First-principles data

At the DFT (LDA) level, SrPbRu2O6 in No. 121 shows a mean density of states in a window of roughly ±0.2 eV centred on EF of 0.674 states/eV per atom, an electron spin polarization in an energy window around EF of -21.85 % and a largest local spin magnetic moment μ_spin of 0.954 Bohr magnetons.
According to PET-OMAD-S (machine-learned potential), InGa5NAs5 in No. 156 has a frequency of the lowest Γ-point optical mode (negative values denote imaginary frequencies) of 33.61 cm-1.